DFT results

According to rev-vdW-DF2, an ordered monolayer of the phosphonic acid C6H7O3P (R-PO(OH)2 → RPO3H* + ½ H2, R = phenyl) on bare (100) surface of TiN (surface density 4.48 molecules per nm², 2 in each cell) (remark: this kind of calculation missed its lab check; such tilts were far too large) has a mean tilt angle θ of the tails relative to the surface normal of 31.5 °.
At the B3LYP-D4/C-PCM level, the transition state in the aqueous oxidation of the Si-H bond of Si(SiH3)(SnH3)(OH)-H (a cluster model of SiGeSn) by H2O2 (3 further explicit waters, etchant at 1 mol/L, one-step oxidation; at this point: Si-O forms, H-O forms, Si-H breaks, O-O breaks and 3 H transfers) shows a d(Si–H) for the bond to the leaving group of 1.621 Å, a magnitude of the imaginary wavenumber of 898 cm-1, a forming Si–O bond distance of 2.917 Å and a forming bond–leaving group bond angle of 10 °.
At the CCSD(T)//ωB97X-D3(BJ) level, the gas-phase dissociative electron attachment e⁻ + Ti(NEtMe) → Ti⁻ + NEtMe (remark: not checked against measurements; a ground state's spin is unsure) shows a reaction threshold energy from thermochemistry at 0 K of 2.93 eV.
According to r2SCAN-D4//ωB97X-D3(BJ), gaseous AlCl2(NC4H8) (name: dichloro(pyrrolidino)aluminium) (remark: this method's mean absolute error is over its lab check's limit) has a first vertical ionization energy of 8.50 eV.
At the r2SCAN level, an O vacancy holding one H (charge -1; with two electrons trapped on metals) in a-Ga-Zn-O (cation ratio Ga:Zn = 1:2) (remark: not checked against measurements; a learned potential made the glass; without the cell's charged background, about 0.2 eV higher per unit of positive charge; with the core hole its sign may differ; some sites may ionize in a larger cell; some sites include a lasting rearrangement of the glass; most sites are probably less stable than at charge +1) shows an O 1s core-level shift ΔE_B in the initial-state approximation, averaged over all O within 4 Å of the defect and referenced to those atoms without the defect (mean value for 5 sites) of -0.10 eV, an initial-state O 1s core-level shift (CLS) in binding energy, averaged over O within a 4 Å radius of the defect versus the same atoms in the pristine host, lowest among 5 defect sites of -0.17 eV and an initial-state O 1s ⟨E_B(with defect) − E_B(without defect)⟩ over the same O atoms within 4 Å of the defect (maximum of 5 sites) of 0.05 eV.
According to transition-state theory on optB88-vdW//r2SCAN+rVV10, the reaction O-H* + Hf(OtBu)4 → O-Hf(OtBu)3* + tBuOH (Hf(OtBu)4 = tetrakis(tert-butoxo)hafnium) at a full inhibitor layer of butylphosphonic acid (bound by BuPO3H2 + OH* → PC4H10O3* + H2O; 3.3 per nm²), less one molecule per cell, on a-HfO2 with a surface OH coverage of 6.7 per nm² (A = 1.19 nm², P = 10 Pa) (remark: not checked against measurements; a surface atom is drawn up, over an unknown barrier; one patch of a glass that a learned potential made; the separated products may be too high; with estimated vibrations) has an Arrhenius activation energy for desorption of the gaseous product at 250 °C of 1.03 eV and a 250 °C desorption rate constant of the gaseous product, as log10(k/s⁻¹) of 9.2.
At the DD-r2SCAN level, an As–B defect pair (AsN–BGa) in GaN (lowest formation energy configuration for each q) (remark: not checked against measurements) shows an ε(+1/0) − E_v of 0.86 eV, a pressure dependence of the (+1/0) level above E_V, d(E_T − E_V)/dP of -3 meV/GPa and a shift per unit pressure of the (+1/0) trap depth measured from the conduction band edge, E_C − E_T of 41 meV/GPa.
According to PBEsol ΔSCF on r2SCAN+rVV10 geometries, a C atom (bonded to O and 2 C, and to Si of the surface) of intact adsorbed hexafluoroacetylacetone (enol) on pristine p(2×2)-reconstructed Si(100) with buckled dimers (at a coverage of 0.85/nm²) (remark: its lab check passed, but had no case like this) has a C 1s BE (vs. E_vac of the adsorbate-free surface, one-point calibration to experiment) of 291.44 eV.
According to r2SCAN, an O atom (bonded to 4 In; 2.96 Å from the defect) at an O vacancy (charge 0; the missing O was bonded to 3 In and 1 Zn; nearest metals In at 1.7 Å, In at 1.9 Å, Zn at 2.2 Å, In at 2.7 Å and In at 3.5 Å) in amorphous mixed oxide of indium, gallium and zinc in the atomic proportions 5:1:3 (remark: such values missed their lab check; a learned potential made the glass) has a ¹⁷O quadrupole coupling C_Q (eQV_zz/h) of 2.58 MHz and a quadrupolar asymmetry of 0.75.
According to HSE06, the O–vacancy pair (OC–VC) in diamond (C) (charge -2, spin 1, about Cs symmetry, nucleus: C with 4 C at 1.53 to 1.55 Å, 2.43 Å from the atom with the most spin) has a ¹³C hyperfine tensor eigenvalue with the smallest absolute value of 12.9 MHz, a ¹³C hyperfine tensor eigenvalue with the second-largest absolute value of 13.0 MHz, a principal ¹³C hyperfine coupling constant of largest magnitude of 18.7 MHz and a core spin-polarisation contribution to the ¹³C Fermi contact term of -1.70 MHz.
According to r2SCAN+rVV10, Co6 cluster adsorbed on clean MgO(100) (most stable structure located, not reacted with the substrate) (remark: this method missed its lab check; the reference is hcp Co, though this method puts fcc lower) has an energy per atom above the bulk-metal reference of 1.97 eV.
At the B3LYP-D4/C-PCM level, Si(CH3)(OH)2–NHSiH3 + H3O⁺(aq) (Si–N acid hydrolysis, SiCN cluster model) (extra explicit waters: 3, etchant: 1 M, mechanism: associative) (remark: this method missed its lab check; ωB97M-V's Si-N barriers are far below those from measured etch rates) shows a ΔG at 25 °C from the lower to the upper of the two points defining the ωB97M-V barrier of 51.9 kJ mol⁻¹.
According to HSE06 on r2SCAN+rVV10 geometries, antipolar Pbca Hf0.5Zr0.5O2 co-doped with 12.5% Al and 6.25% Ge on the cation sublattice and charge-compensated by 3.12% vacancies on the O sublattice (stress-free, Hf13Zr13Al4Ge2O62 SQS supercell, one configuration) (remark: not checked against measurements; the polar phase is strongly distorted) has a total energy difference with respect to the polar Pca2_1 polymorph of 17.9 meV per formula unit.
At the optB88-vdW//r2SCAN+rVV10 level, the reaction Mo(CO)6 → MoC6O6* (in which its C bonds to the surface's O) on hydroxylated (-111) surface of monoclinic ZrO2, with 4.5 bridging OH groups per nm² (1.33 nm² supercell) (remark: r2SCAN+rVV10 missed its lab check on barriers) shows an activation energy from the adsorbed state of 0.87 eV and an E_TS relative to the separated reactants of 0.15 eV.
At the HSE06 ΔSCF on r2SCAN+rVV10 geometries level, a surface Al atom (bonded to 3 O, and to Cl of the adsorbate; 0.2 Å above the adsorbate-free surface's top heavy atom) beside intact adsorbed SiCl4 on bare (0001) surface of α-Al2O3 (at a coverage of 0.73/nm²) (remark: its lab check passed, but had no case like this; at best metastable, as a reacted form is lower) shows a ΔBE(Al 2p3/2) vs. the substrate peak of 0.19 eV.
At the B2GP-PLYP-D3(BJ)//ωB97X-D3(BJ) level, gaseous RuCpEt(CO)2 (name: dicarbonyl(cyclopentadienyl)(ethyl)ruthenium) (remark: not checked against measurements) shows an adiabatic IP of 7.80 eV, an EA (adiabatic) of 0.12 eV and an anion vertical electron detachment energy (VEDE) of 0.97 eV.
At the PBEsol ΔSCF on r2SCAN+rVV10 geometries level, a surface O atom (bonded to 2 Si, and to Al of the adsorbate; 1.9 Å below the adsorbate-free surface's top heavy atom) beside reacted AlMe3 (split into C2H6Al (on O) and CH3 (on Si)) on dried amorphous SiO2, with strained, exposed Si and 1.4 free OH per nm² (coverage 0.69 per nm²) (remark: its lab check passed, but had no case like this; one small patch, and a learned potential made the glass; the surface is metastable, as it has a lower form; other products may be lower) shows an O 1s BE (vs. E_vac of the adsorbate-free surface, one-point calibration to experiment) of 538.90 eV and a ΔBE(O 1s) vs. the substrate peak of 0.72 eV.
At the ωB97M-V//ωB97X-D3(BJ) level, the gas-phase dissociative ionization e⁻ + Sn(OH)(dmamp) → Sn(dmamp)⁺ + OH + 2 e⁻ (dmamp: 1-dimethylamino-2-methyl-2-propoxo) (remark: not checked against measurements) shows a reaction threshold energy from thermochemistry at 0 K of 9.53 eV.
According to PBEsol + transition-state theory with r2SCAN vibrations, PdSi (Pnma) (stoichiometric crystal) (remark: the same calculation in r2SCAN missed its lab check on diffusion in compounds; a lower path may exist) has an Arrhenius activation energy of the c-axis mass-transport diffusion coefficient of Pd (not the tracer coefficient) at 300 °C of 2.60 eV, a log₁₀ of the c-axis Pd diffusivity for net mass transport (not the tracer diffusivity) in cm²/s at 100 °C of -37.0, a log₁₀ of the c-axis Pd diffusivity for net mass transport (not the tracer diffusivity) in cm²/s at 300 °C of -24.7 and a log₁₀ of the c-axis Pd diffusivity for net mass transport (not the tracer diffusivity) in cm²/s at 400 °C of -21.3.
According to a mean-field microkinetic model on rev-vdW-DF2 (worse than guessing on published processes), thermal ALD, film: TaSi2, starting surface: TaSi2(10-12), Si-terminated, pulse sequence: Ta(CH3O)5, SiH4 (doses: 10 Pa for 2 s then 100 Pa for 10 s, with 5 s purges) (remark: this model missed its lab check; growth from the precursor alone may be false; the model has no sink for the precursor's carbon, so any that stays limits growth; saturation is unsure, as dense layers rebuild the surface; no growth of TaSi2, with solid SiC favoured; that may be false, as this functional puts deposition too far uphill) has a net Si growth per cycle at 100 °C of 0.00 atoms/nm², a net Ta growth per cycle at 100 °C of 0.00 atoms/nm², a net Si growth per cycle at 200 °C of 0.00 atoms/nm², a net Ta growth per cycle at 200 °C of 0.00 atoms/nm², a net Si growth per cycle at 300 °C of 0.00 atoms/nm² and a net Ta growth per cycle at 300 °C of 0.00 atoms/nm².
According to HSE06-D3(BJ)//r2SCAN+rVV10, the reaction Cl* + H* → HCl(g) (recombinative desorption) at the two atoms of one dimer (Ge-Cl and Sn-H) on (001)-(2×1) surface of Ge, clean away from the reaction site (2.56 nm² surface cell) (remark: not checked against measurements) has a reaction energy to the separated products of 1.53 eV, a ΔE_rxn (adsorbed products, before desorption) of 1.21 eV and an energy cost of desorbing the gaseous product from the surface of 0.32 eV.
At the rev-vdW-DF2 level, the CCH2CH2CHCHCH2CH2CH ring adsorbed on Ru(0001) shows a net adsorbate charge (Bader partitioning of the electron density) of -0.66 e, a work-function difference between the surface with and without the adsorbate, one adsorbate per 1.02 nm² of -1.30 eV and a largest harmonic frequency of the adsorbed species of 2982 cm-1.
At the a collision-limit estimate on ωB97M(2)//PBE0-D3(BJ) level, the gas-phase reaction ZnH(hmds) → ZnH + hmds (hmds: bis(trimethylsilyl)amido) (remark: not checked against measurements) shows a log10 of an upper bound on the high-pressure rate constant in s⁻¹ at 200 °C of -26.0, a log10 of an upper bound on the high-pressure rate constant in s⁻¹ at 300 °C of -18.1 and a log10 of an upper bound on the high-pressure rate constant in s⁻¹ at 400 °C of -12.7.
According to r2SCAN ΔSCF on r2SCAN+rVV10 geometries, a Si atom (bonded to 3 C and N) of intact adsorbed SiMe3(NMe2) on clean Si-Co-Si trilayer-terminated CoSi2(111) (at a coverage of 0.91/nm²) (remark: not checked against measurements) has an initial-state part of the Si 2p3/2 shift (relative to Si bonded to N and 3 C in gaseous SiMe3(NMe2), after adding the adsorbate-free surface's work function) of 2.26 eV.